DFT results

hexagonal Bi2AuZr6 in P-62m, no. 189
functional: vdW-DF-cx
density of states within about 0.2 eV of the Fermi energy: 0.679 states/eV per atom

orthorhombic RhIr2Nb in Cmcm, no. 63
functional: vdW-DF-C09
density of states within about 0.2 eV of the Fermi energy: 0.453 states/eV per atom